NiCo$_3$AlTa (space group R3m) by EAM (force field) -> shear modulus (Hill average) 61.05 GPa, Young's modulus (Hill average) 162.6 GPa, elastic constant C11 249.6 GPa, elastic constant C12 120.8 GPa, elastic constant C13 112.2 GPa, elastic constant C33 256.5 GPa